Simulation summary

alpha-quartz silica (No. 154), complex of Hf on the Si site and an interstitial H atom (Hf_Si–H_i), charge 0, spin 1/2, about C1 symmetry, nucleus: Hf with 4 O at 1.91 to 1.93 Å and 1 H at 2.34 Å, part of the defect, 2.34 Å from the atom with the most spin / HSE06 hybrid DFT (remark: this charge is never the stable one; the isotropic part lacks core polarization) / principal component of A(¹⁷⁷Hf) with the smallest absolute value -4.90 MHz / ¹⁷⁷Hf A-tensor eigenvalue of intermediate magnitude -5.30 MHz / largest-magnitude principal value of the ¹⁷⁷Hf hyperfine tensor 7.51 MHz
amorphous InGaZnO4, O atom (bonded to 2 In and 2 Zn at 1.89 to 2.21 Å), defect-free, quenched sample 3 / r²SCAN with semicore states (remark: such values missed their lab check; a learned potential made the glass) / ¹⁷O C_Q 2.50 MHz